Computed values

1. hexagonal ScB₂ (0001)/palmierite-type Ba₃P₂O₈ (0001) stack: r²SCAN+rVV10 shortest interatomic distance across the interface 3.45 angstrom, interface dipole barrier 1.44 eV
2. InAs₀.₇₅P₀.₁₂₅Sb₀.₁₂₅/GaAs₀.₂₅P₀.₀₆₂₅Sb₀.₆₈₇₅ interface on a (001) GaSb substrate: HSE06 with spin–orbit coupling conduction band discontinuity ΔEc (positive if higher in GaAs₀.₂₅P₀.₀₆₂₅Sb₀.₆₈₇₅) 0.463 eV, valence band discontinuity ΔEv (positive if higher in InAs₀.₇₅P₀.₁₂₅Sb₀.₁₂₅) -0.415 eV, calculated band gap Eg of InAs₀.₇₅P₀.₁₂₅Sb₀.₁₂₅ 0.231 eV, calculated band gap Eg of GaAs₀.₂₅P₀.₀₆₂₅Sb₀.₆₈₇₅ 0.279 eV
3. fcc Pt (100)/tetragonal Sr₂TiO₄ (001) stack: r²SCAN+rVV10 (remark: this method failed a lab check: work of separation) work of separation per unit area 1.46 J/m²
4. tetragonal ThOS (001)/hexagonal WSe₂ (0001) stack: r²SCAN+rVV10 work of separation per unit area 0.310 J/m², shortest interatomic distance across the interface 3.62 angstrom, interface dipole barrier 0.0408 eV
5. MnNi₂Te₃ (P6₃/mmc, no. 194): r2SCAN meta-GGA magnetization M 0.00 μB per atom
6. In (101)/SrMoO₄ (112): r²SCAN+rVV10 with HSE06 band edges Schottky barrier to the conduction band 0.874 eV
7. α2-Ti₃Al (10-10)/cubic KCl (100) stack: r²SCAN+rVV10 (remark: this method failed a lab check: work of separation) work of separation per unit area 0.811 J/m²
8. HfO₂ (010) (Pbca)/monoclinic Y₂MoO₆ (010) stack: r²SCAN+rVV10 work of separation per unit area 3.05 J/m², shortest interatomic distance across the interface 1.98 angstrom, interface dipole barrier 0.454 eV